First-principles data

compound  case  method  remark  result
low-density amorphous structure of InGaZnO4 at 4.75 grams per cubic centimetre  In atom (neighbours O at 2.01, 2.05, 2.06 and 2.06 Å; nearest metal Ga at 3.16 Å; 3.16 Å from the defect) at an O vacancy (charge +1; the missing O was bonded to 1 In and 1 Ga; nearest metals Ga at 1.9 Å, In at 1.9 Å, In at 3.2 Å, Zn at 3.5 Å and Zn at 3.9 Å)  r2SCAN meta-GGA  a learned potential made the glass; this form is never the stable one in HSE06  s-channel spin population in the atom's projector augmented-wave sphere -0.001 electrons; p component of the local spin magnetization in the PAW sphere -0.001 electrons; l = 2 spin population in the atom's PAW augmentation sphere 0.000 electrons
amorphous In-Ga-Zn oxide (In:Ga:Zn = 5:1:6)  H atom (neighbours Zn at 1.78 Å (which has 4 O), Zn at 1.91 Å (4 O), In at 2.09 Å (5 O), Zn at 2.15 Å (5 O); nearest O at 2.14 and 2.27 Å) with the most spin in its sphere at interstitial H (charge 0; as H on metal; nearest metals Zn at 1.8 Å, Zn at 1.9 Å, In at 2.1 Å, Zn at 2.1 Å and In at 3.2 Å)  r2SCAN meta-GGA  a learned potential made the glass; the structure isn't a minimum in HSE06; this form is never the stable one in HSE06  s-channel spin population in the atom's projector augmented-wave sphere 0.173 electrons
indium gallium oxide (amorphous, 2 In per 1 Ga)  In atom (neighbours O at 2.08, 2.10, 2.16, 2.32 and 2.33 Å; nearest metal In at 3.21 Å; 2.06 Å from the defect) at an O vacancy (charge +1; the missing O was bonded to 3 In; nearest metals In at 1.9 Å, In at 2.1 Å, In at 2.3 Å, In at 3.4 Å and In at 3.4 Å)  HSE06 on r2SCAN geometries  a learned potential made the glass; this form is never the stable one in HSE06  s-channel spin population in the atom's projector augmented-wave sphere 0.025 electrons; p component of the local spin magnetization in the PAW sphere 0.021 electrons; l = 2 spin population in the atom's PAW augmentation sphere 0.012 electrons
amorphous Ga-Zn oxide (Ga:Zn = 1:1)  Zn atom (neighbours O at 1.87, 1.89 and 2.02 Å; H at 1.90 Å; nearest metal Zn at 2.74 Å; 1.9 Å from the defect) at interstitial H (charge 0; as H on metal; nearest metals Zn at 1.8 Å, Zn at 1.9 Å, Zn at 2.2 Å, Zn at 2.6 Å and Zn at 2.8 Å)  HSE06 on r2SCAN geometries  a learned potential made the glass; the structure isn't a minimum in HSE06; this form is never the stable one in HSE06  s-channel spin population in the atom's projector augmented-wave sphere -0.010 electrons; p component of the local spin magnetization in the PAW sphere 0.008 electrons; l = 2 spin population in the atom's PAW augmentation sphere 0.039 electrons
gallium zinc oxide (amorphous, 1 Ga per 2 Zn)  Zn atom (neighbours O at 1.88, 1.96 and 1.98 Å; nearest metal Zn at 2.74 Å; 2.07 Å from the defect) at an O vacancy (charge +1; the missing O was bonded to 1 Ga and 2 Zn; nearest metals Ga at 1.8 Å, Zn at 2.1 Å, Zn at 2.3 Å, Zn at 3.2 Å and Ga at 3.4 Å)  HSE06 on r2SCAN geometries  a learned potential made the glass; it may ionize in a larger cell; this form is never the stable one in HSE06  s-channel spin population in the atom's projector augmented-wave sphere 0.022 electrons; p component of the local spin magnetization in the PAW sphere 0.021 electrons; l = 2 spin population in the atom's PAW augmentation sphere 0.007 electrons
amorphous phase of In-Ga-Zn-O with 1:3:6 cation stoichiometry  O atom (neighbours Ga at 1.90 Å (which has 3 O), Zn at 1.97 Å (4 O), Zn at 2.09 Å (5 O), Zn at 2.20 Å (4 O); 2.43 Å from the defect) at an O vacancy holding one H (charge 0; as H on metal; the missing O was bonded to 1 Ga and 2 Zn; nearest metals Ga at 1.7 Å, Zn at 1.8 Å, Zn at 2.2 Å, Zn at 2.6 Å and Ga at 3.2 Å)  r2SCAN meta-GGA  a learned potential made the glass; this form is never the stable one in HSE06  s-channel spin population in the atom's projector augmented-wave sphere 0.001 electrons; p component of the local spin magnetization in the PAW sphere 0.035 electrons
amorphous Ga2O3  Ga atom (neighbours O at 1.84, 1.85 and 1.86 Å; nearest metal Ga at 2.94 Å; 1.66 Å from the defect) with the most spin in its sphere at an O vacancy (charge +1; the missing O was bonded to 3 Ga; nearest metals Ga at 1.7 Å, Ga at 1.8 Å, Ga at 2.1 Å, Ga at 3.1 Å and Ga at 3.1 Å)  r2SCAN meta-GGA  a learned potential made the glass; this form is never the stable one in HSE06  s-channel spin population in the atom's projector augmented-wave sphere 0.123 electrons; p component of the local spin magnetization in the PAW sphere 0.113 electrons; l = 2 spin population in the atom's PAW augmentation sphere 0.005 electrons
amorphous In-Ga oxide (In:Ga = 1:5)  O atom (neighbours Ga at 1.81 Å (which has 5 O), Ga at 1.89 Å (3 O), Ga at 2.09 Å (5 O); 3.28 Å from the defect) at an O vacancy holding one H (charge 0; as H on metal; the missing O was bonded to 3 Ga; nearest metals Ga at 1.9 Å, Ga at 1.9 Å, Ga at 2.0 Å, Ga at 3.1 Å and Ga at 3.6 Å)  r2SCAN meta-GGA  a learned potential made the glass; this form is never the stable one in HSE06  s-channel spin population in the atom's projector augmented-wave sphere 0.003 electrons; p component of the local spin magnetization in the PAW sphere 0.046 electrons
amorphous In-Ga-Zn oxide (In:Ga:Zn = 2:3:1)  Ga atom (neighbours O at 1.82, 1.83 and 1.86 Å; nearest metal Ga at 3.03 Å; 1.84 Å from the defect) with the most spin in its sphere at an O vacancy (charge +1; the missing O was bonded to 1 In and 2 Ga; nearest metals Ga at 1.8 Å, In at 1.9 Å, Ga at 2.8 Å, Ga at 3.2 Å and Ga at 3.6 Å)  HSE06 on r2SCAN geometries  a learned potential made the glass; this form is never the stable one in HSE06  s-channel spin population in the atom's projector augmented-wave sphere 0.058 electrons; p component of the local spin magnetization in the PAW sphere 0.085 electrons; l = 2 spin population in the atom's PAW augmentation sphere 0.010 electrons
amorphous phase of In-Ga-Zn-O with 5:1:3 cation stoichiometry  H atom (neighbours Zn at 1.74 Å (which has 5 O); nearest O at 2.42 and 2.48 Å) with the most spin in its sphere at interstitial H (charge 0; as H on metal; nearest metals Zn at 1.7 Å, In at 2.7 Å, In at 2.9 Å, Zn at 2.9 Å and In at 3.5 Å)  r2SCAN meta-GGA  a learned potential made the glass; the structure isn't a minimum in HSE06; this form is never the stable one in HSE06  s-channel spin population in the atom's projector augmented-wave sphere 0.260 electrons
amorphous In-Zn oxide (In:Zn = 1:3)  H atom (neighbours Zn at 1.65 Å (which has 3 O); nearest O at 2.73 and 2.78 Å) at an O vacancy holding one H (charge 0; as H on metal; the missing O was bonded to 2 In and 2 Zn; nearest metals Zn at 2.0 Å, In at 2.1 Å, In at 2.4 Å, Zn at 3.0 Å and Zn at 3.1 Å)  LAK on r2SCAN geometries  a learned potential made the glass; this form is never the stable one in HSE06  s-channel spin population in the atom's projector augmented-wave sphere 0.026 electrons
amorphous phase of In-Ga-Zn-O with 2:1:3 cation stoichiometry  O atom (neighbours Ga at 1.86 Å (which has 3 O), Zn at 2.02 Å (5 O), In at 2.39 Å (6 O), In at 2.41 Å (6 O); 2.91 Å from the defect) at an O vacancy (charge +1; the missing O was bonded to 1 In, 1 Ga and 2 Zn; nearest metals Ga at 1.8 Å, Zn at 2.2 Å, Zn at 2.3 Å, In at 2.5 Å and Zn at 3.5 Å)  LAK on r2SCAN geometries  a learned potential made the glass; this form is never the stable one in HSE06  s-channel spin population in the atom's projector augmented-wave sphere 0.004 electrons; p component of the local spin magnetization in the PAW sphere 0.058 electrons
amorphous phase of In-Ga-Zn-O with 2:1:2 cation stoichiometry  In atom (neighbours O at 2.09, 2.18, 2.20, 2.20 and 2.22 Å; nearest metal Zn at 3.05 Å; 4.85 Å from the defect) at an O vacancy (charge +1; the missing O was bonded to 2 In and 2 Zn; nearest metals Zn at 1.8 Å, Zn at 1.9 Å, In at 2.2 Å, In at 2.6 Å and Ga at 3.3 Å)  HSE06 on r2SCAN geometries  a learned potential made the glass; it may ionize in a larger cell; this form is never the stable one in HSE06  s-channel spin population in the atom's projector augmented-wave sphere 0.003 electrons; p component of the local spin magnetization in the PAW sphere 0.000 electrons; l = 2 spin population in the atom's PAW augmentation sphere 0.000 electrons
indium zinc oxide (amorphous, 5 In per 1 Zn)  In atom (neighbours O at 2.06, 2.10, 2.12, 2.27 and 2.42 Å; nearest metal In at 3.24 Å; 2.0 Å from the defect) at an O vacancy (charge +1; the missing O was bonded to 3 In; nearest metals In at 1.9 Å, In at 2.0 Å, In at 2.1 Å, In at 3.5 Å and In at 3.8 Å)  HSE06 on r2SCAN geometries  a learned potential made the glass; it may ionize in a larger cell; this form is never the stable one in HSE06  s-channel spin population in the atom's projector augmented-wave sphere 0.037 electrons; p component of the local spin magnetization in the PAW sphere 0.024 electrons; l = 2 spin population in the atom's PAW augmentation sphere 0.009 electrons
amorphous phase of In-Ga-Zn-O with 1:1:2 cation stoichiometry  O atom (neighbours Ga at 1.84 Å (which has 4 O), Zn at 1.86 Å (3 O), Zn at 1.95 Å (4 O); 3.68 Å from the defect) at an O vacancy holding one H (charge 0; as H on metal; the missing O was bonded to 1 In, 1 Ga and 2 Zn; nearest metals Ga at 1.8 Å, Zn at 2.3 Å, In at 2.5 Å, Zn at 2.5 Å and Ga at 3.4 Å)  HSE06 on r2SCAN geometries  a learned potential made the glass; this form is never the stable one in HSE06  s-channel spin population in the atom's projector augmented-wave sphere 0.005 electrons; p component of the local spin magnetization in the PAW sphere 0.068 electrons
amorphous phase of In-Ga-Zn-O with 1:3:2 cation stoichiometry  Zn atom (neighbours O at 2.01, 2.02, 2.09 and 2.10 Å; H at 1.94 Å; nearest metal Ga at 2.89 Å; 1.94 Å from the defect) at interstitial H (charge 0; as H on metal; nearest metals Zn at 1.9 Å, In at 2.2 Å, Ga at 2.2 Å, Ga at 3.1 Å and Ga at 3.3 Å)  LAK on r2SCAN geometries  a learned potential made the glass; the structure isn't a minimum in HSE06; this form is never the stable one in HSE06  s-channel spin population in the atom's projector augmented-wave sphere -0.004 electrons; p component of the local spin magnetization in the PAW sphere 0.001 electrons; l = 2 spin population in the atom's PAW augmentation sphere 0.025 electrons